Simulation summary

Suzuki phase Na6CdCl8 was studied in HSE06 hybrid DFT, where its calculated band-gap energy equals 5.58 eV.

NaYSe2 [R-3m] (temperature: 300, mass of: Na, mass: 6.9) was studied in Boltzmann equation in r2SCAN, with Na's mass set to 6.9, where its κl,avg (300 K, BTE, r2SCAN, mass of one element modified) equals 4.47 W/m-K, its lattice thermal conductivity along the most conductive direction at 300 K (BTE, r2SCAN, atomic mass of one element changed) equals 5.70 W/m-K, its minimum over directions of the lattice thermal conductivity κl at 300 K from r2SCAN Boltzmann transport with mass substitution on one element equals 1.99 W/m-K, its κL,max/κL,min at 300 K (r²SCAN, BTE, mass of one element modified) equals 2.86, its mean phonon thermal conductivity of the isotopically pure crystal at 300 K from the Boltzmann transport equation in r2SCAN, with the mass of one element altered equals 4.59 W/m-K and its r²SCAN BTE mode-averaged phonon linewidth normalized by frequency at 300 K with mass substitution on one element equals 2.56 %.

Within r2SCAN meta-GGA, the (001) surface of LuMnSi [Pnma] is found to have a work function φ of 3.14 eV.

Within HSE06+D3, CuBe2AlTe4 [I-42m] is found to have a calculated band-gap energy of 2.26 eV.

Ni3InGa2 [P6/mmm] was studied in r2SCAN, from the Fermi surface, where its direction-averaged plasma frequency equals 5.43 eV.

Ti2GeN [P6_3/mmc] was studied in anisotropic Eliashberg theory in r2SCAN, where its Tc (anisotropic Eliashberg, r2SCAN) equals 1.8 K.

Within r2SCAN meta-GGA, the (101) face of Ba5Ce4ZrO15 [C2/m] is found to have a surface energy of 0.89 J/m^2.

Within G0W0 from r2SCAN, Ti3O [P-31c] is found to have an excited-electron lifetime at 2 eV from one-shot GW of 4.6 fs, an electron IMFP at 2 eV (G0W0) of 0.7 nm, an electron IMFP at 5 eV (G0W0) of 0.4 nm, a quasihole lifetime at 2 eV from one-shot GW of 3.7 fs and a hole λ_inel (2 eV, G₀W₀) of 0.6 nm.

Within r2SCAN meta-GGA, Hf3InN [Cmcm] is found to have a G-modulus of 85 GPa and a modulus of elasticity in tension of 213 GPa.

Within r2SCAN meta-GGA, Gd2Co3Ga9 [Cmcm] (remark: the magnetic order is undecided) is found to have a net magnetic moment μ of 0.00 μB/atom.

Within r2SCAN+rVV10, SrAu2SiSe4 [I222] is found to have a bulk elastic modulus of 34 GPa.

MgHgTe2 [R3m] was studied in r2SCANh, where its volume per atom equals 34.4 Å3/atom.